Simulation summary

Within RPBE, the (100) surface of Rb2Cr2O7 (C2/c) (remark: relaxed again to an a axis 12% longer than its try's) is found to have a DFT-RPBE adsorption energy E$_{ads}$ of H of -0.13 eV.
Within DFT-HSE06, Cs$_{3}$Bi$_{2}$(PO$_{4}$)$_{3}$ (C2/c, no. 15) is found to have a calculated E$_{gap}$ of 4.89 eV.
Within DFT-r2SCAN, Hg$_{3}$BeS$_{4}$ (I$\bar{4}$2m, no. 121) is found to have a formation enthalpy of -0.44 eV/atom.
LiAlCr$_{2}$V$_{2}$O$_{8}$ (Imm2, no. 44) (double counting: following, kelvin: 600, wavelength: 633) was studied in r2SCAN+DMFT at 600 K with a U on the anions, where its reflectance at a wavelength of 633 nm from dynamical mean-field theory equals 10 %, its α(633 nm) from DMFT equals 2.8 per μm, its photon energy at which an insulator's DMFT absorption coefficient reaches 5 μm⁻¹ equals 2.4 eV and its α$_{sol}$ (200 nm insulator film, DMFT) equals 35 %.
Within DFT-r2SCAN, AlCrO$_{3}$ (R3c, no. 161) is found to have a formation enthalpy of -2.85 eV/atom.
Within PBE0, NaLiCa2Lu2Si2O8F4 (I41/acd) is found to have a net spin moment of 0.00 Bohr magnetons per atom.
Na3TlLa4Se8 (R-3m) was studied in r2SCAN+rVV10, where its modulus of rigidity equals 22 GPa and its tensile modulus equals 55 GPa.
Within DFT-r2SCAN, RbCa$_{2}$Au$_{4}$ (110) (Immm, no. 71) is found to have a surface energy σ of 0.50 J m⁻².